D03 Fe₃Ge, (1 1 0) facet, film thickness 6.0 Å by r2SCAN -> net spin moment 1.99 μ_B/atom
CaCoGa₄ (Pmma, no. 51), neutral Ga on the Ca site, periodic cell with 24 atoms by HSE06 -> electronic density of states near the Fermi level (within about 0.4 eV) 0.281 states/eV per atom
GaAl₃N₂P₂ (P3m1, no. 156), (112̄0) facet, film thickness 7.0 Å by HISS (remark: doubtful: it includes the strain energy of another functional's geometry) -> E_surf 0.53 J/m^2
Co₃CuNi (Cm, no. 8) by r2SCAN -> average distance from Co to its 12 nearest neighbors 2.485 Å, average distance from Cu to its 12 nearest neighbors 2.493 Å
Hf2FeCu (Fm-3m) by r²SCAN+rVV10 (remark: doubtful: it includes the strain energy of another functional's geometry) -> formation energy from the elements -0.12 eV atom⁻¹
Sn₂PtS₆ (C2/m, no. 12), 2D sheet, 1-layer-thick film by rev-vdW-DF2 -> E_vac − E_CBM 5.06 eV
Ni₃Au₄ (I4/mmm, no. 139), neutral Ni on the Au site (12-fold site), 35-site supercell, μ_Ni at the Ni-rich limit by PET-OMat-S (machine-learned potential) -> E_form 0.55 eV
Ta₂Sn₂S₇Se (P3m1, no. 156), Sb on the S site (site 1 of 7), sublattice concentration 1/28 by r²SCAN+D3(BJ) -> a-axis length 3.535 Å, c-axis lattice parameter 24.16 Å, avg. dopant–NN distance (3 neighbors) 2.850 Å, change in average atomic volume 1.309 %